an O vacancy near the interface of amorphous HfO2 on amorphous InGaZn4O7 (2.7 Å into the amorphous InGaZn4O7 from interface 1) was studied in r²SCAN (remark: one site in one model; shallow levels aren't counted; includes a wider rearrangement of the stack; a lower structure may be missing), where its q for E_VBM ≤ EF ≤ E_CBM in a-InGaZn4O7 equals 2 e.
H_i point defect near the interface of a-Al2O3 on a-InGaZn4O7 (depth of 1.2 Å in amorphous InGaZn4O7 from interface 1, 1 O neighbor(s) in charge state +1, 1 In neighbor(s) in charge state -1) was studied in TASK (remark: one site in one model; shallow levels aren't counted; its depth differs with its charge), where its q for E_VBM ≤ EF ≤ E_CBM in a-InGaZn4O7 equals 1 e.